α-cristobalite SiO2(101) with a single-silanol density of 4.9 × 10^14 cm⁻², etch step F2(g) → F (near the surface, with no covalent bond to it) + F (on the site's own Si), with none of the surface's bonds parted, where F isn't free, but shares its unpaired electron with O, 2.1 Å away (the first reaction of F2 near the Si-O back bond of (*O)3SiF), periodic surface cell, 1.63 nm² in area; HSE06-D3(BJ)//r2SCAN+rVV10 with a CCSD(T) cluster correction (remark: not checked against measurements); adsorption energy before reaction (negative if bound) -0.12 eV
Si(100)-(2×1), with one I on each dimer atom, etch step (*Si)2(*SiI)SiI + HF(g) → (*Si)2(*SiI)SiF + HI(g) (HF replacing I), 1.18 nm² cell; r2SCAN+rVV10 (remark: not checked against measurements; includes the strain of a crowded layer); adsorption energy before reaction (negative if bound) -0.23 eV; reaction energy (from the separated reactants to the separated products) -0.38 eV; reaction energy (from the separated reactants to the adsorbed products, before desorption) -0.67 eV; desorption energy of the gaseous product 0.29 eV
β-Si3N4(0001) with 6.0 NH2 and 6.0 NH per nm², etch step (*N)2(*NH)Si(OCH3) + HF(g) → (*N)2(*NH)SiF + CH3OH(g) (HF replacing OCH3), 1.50 nm² cell; HSE06-D3(BJ)//r2SCAN+rVV10 with a CCSD(T) cluster correction (remark: not checked against measurements); adsorption energy before reaction (negative if bound) -0.77 eV
(2×1)-reconstructed Ge(100) surface with each dimer atom capped by a single F, etch step (*Ge)GeF3 + H2O(g) → *GeH + GeF3(OH)(g) (H2O breaking the last Ge-Ge back bond; once the site has reacted with 2 F2), simulation box with 1.28 nm² in-plane area; HSE06-D3(BJ)//r2SCAN+rVV10 (remark: not checked against measurements); adsorption energy before reaction (negative if bound) -0.82 eV